DFT results

Within Boltzmann transport at a constant relaxation time (r2SCAN's bands fitted to HSE06's, with spin-orbit coupling), half-Heusler FeZrTe (temperature: 600, bands: hse06, doping: 21) is found to have a Seebeck coefficient with 10²¹ holes per cm³ at 600 K from the bands alone of 166 μV/K, a conductivity mass with 10²¹ holes per cm³ at 600 K of 0.96 mₑ, a complexity factor with 10²¹ holes per cm³ at 600 K of 7.1, a peak power factor with holes at 600 K for 10 fs of 80.8 μW/(cm K²), a peak power factor with holes at 600 K for 10 fs along the best axis of 80.8 μW/(cm K²) and a ratio of the best axis's peak power factor with holes at 600 K to the worst axis's at that doping of 1.0.
cubic Cu16O7 (space group I-43m, cubic) (temperature: 600, bands: hse06, doping: 21) was studied in Boltzmann transport at a constant relaxation time (r2SCAN's bands fitted to HSE06's, with spin-orbit coupling), where its Seebeck coefficient with 10²¹ holes per cm³ at 600 K from the bands alone equals 178 μV/K, its conductivity mass with 10²¹ holes per cm³ at 600 K equals 4.89 mₑ, its complexity factor with 10²¹ holes per cm³ at 600 K equals 0.7, its peak power factor with holes at 600 K for 10 fs equals 18.3 μW/(cm K²), its peak power factor with holes at 600 K for 10 fs along the best axis equals 18.3 μW/(cm K²) and its ratio of the best axis's peak power factor with holes at 600 K to the worst axis's at that doping equals 1.0.
Within Boltzmann transport at a constant relaxation time (r2SCAN's bands fitted to HSE06's, with spin-orbit coupling), ScTi2Co2Sb3 (space group Pmn21) (temperature: 600, bands: hse06, doping: 21) is found to have a Seebeck coefficient with 10²¹ holes per cm³ at 600 K from the bands alone of 66 μV/K, a conductivity mass with 10²¹ holes per cm³ at 600 K of 1.03 mₑ, a complexity factor with 10²¹ holes per cm³ at 600 K of 1.1, a peak power factor with holes at 600 K for 10 fs of 16.2 μW/(cm K²), a peak power factor with holes at 600 K for 10 fs along the best axis of 28.1 μW/(cm K²) and a ratio of the best axis's peak power factor with holes at 600 K to the worst axis's at that doping of 49.6.